Simulation summary

YSbSe3 in R3m was studied in r²SCAN, where its formation energy equals -1.19 eV/atom.